DFT results

1. a 3-atom Ru cluster on monolayer MoTe2, lowest form found, unreacted with the surface: rev-vdW-DF2 (remark: the same calculation in r2SCAN+rVV10 missed its lab check; rests on an intact structure that is metastable against reacting with the surface) formation energy per atom relative to the bulk metal 3.31 eV, per-atom atomization energy of the supported cluster, to free atoms and the bare surface 3.85 eV
2. a 6-atom Rh cluster on Si(111), with one CH3 on each top Si atom, lowest form found, unreacted with the surface: r2SCAN+rVV10 (remark: this method missed its lab check; an atom lies within the surface; the lowest form lies wholly beneath the top layer; the flat form isn't level) formation energy per atom relative to the bulk metal 0.15 eV, per-atom atomization energy of the supported cluster, to free atoms and the bare surface 5.64 eV, binding energy relative to separate adsorbed clusters of 4 and 2 atoms (positive if bound) 1.52 eV, binding energy relative to separate adsorbed clusters of 3 and 3 atoms (positive if bound) 1.73 eV
3. Re_6 cluster on 1L-WS2, lowest total energy among the structures sampled, no cluster-surface reaction: rev-vdW-DF2 (remark: the same calculation in r2SCAN+rVV10 missed its lab check) formation energy per atom relative to the bulk metal 3.15 eV, per-atom atomization energy of the supported cluster, to free atoms and the bare surface 4.93 eV
4. Ir_6/m-ZrO2(-111) (clean surface), lowest total energy among the structures sampled, no cluster-surface reaction: rev-vdW-DF2 (remark: the same calculation in r2SCAN+rVV10 missed its lab check) formation energy per atom relative to the bulk metal 2.36 eV, per-atom atomization energy of the supported cluster, to free atoms and the bare surface 5.35 eV
5. Pd_6 cluster on α-cristobalite SiO2(101) functionalized with F at 4.9 per nm², lowest total energy among the structures sampled, no cluster-surface reaction: r2SCAN+rVV10 (remark: this method missed its lab check; this method wrongly makes the bulk metal magnetic) formation energy per atom relative to the bulk metal 2.08 eV
6. a 3-atom Pd cluster on bare RuO2(110), lowest form found, unreacted with the surface: RPBE (remark: the same calculation in r2SCAN+rVV10 missed its lab check; the slab's magnetism may be an artefact; this method wrongly makes the bulk metal magnetic) formation energy per atom relative to the bulk metal 1.13 eV
7. 3-atom Nb nanocluster on a single-layer 1T-PtSe2 nanosheet, lowest total energy among the structures sampled, no cluster-surface reaction: PBEsol (remark: the same calculation in r2SCAN+rVV10 missed its lab check; rests on an intact structure that is metastable against reacting with the surface) formation energy per atom relative to the bulk metal 2.41 eV